First-principles data

## AuMgSb in F-43m, cubic
the RPA on a second structure type (on r2SCAN's orbitals) results
relative energy of the ZrBeSi-type phase in the random-phase approximation: 279 meV per atom
absolute value of ΔE$_{RPA}$ relative to the ZrBeSi structure type: 279 meV per atom

## SnZnMg in F-43m, cubic
the RPA on a second structure type (on r2SCAN's orbitals) results
relative energy of the ZrBeSi-type phase in the random-phase approximation: 78 meV per atom
absolute value of ΔE$_{RPA}$ relative to the ZrBeSi structure type: 78 meV per atom

## RhLaTe in F-43m, cubic
the RPA on a second structure type (on r2SCAN's orbitals) results
relative energy of the ZrBeSi-type phase in the random-phase approximation: -6 meV per atom

## SnCoNb in F-43m, cubic
the RPA on a second structure type (on r2SCAN's orbitals) results
relative energy of the ZrBeSi-type phase in the random-phase approximation: 245 meV per atom

## PbNiZr half-Heusler
the RPA on a second structure type (on r2SCAN's orbitals) results
relative energy of the ZrBeSi-type phase in the random-phase approximation: 199 meV per atom
absolute value of ΔE$_{RPA}$ relative to the ZrBeSi structure type: 199 meV per atom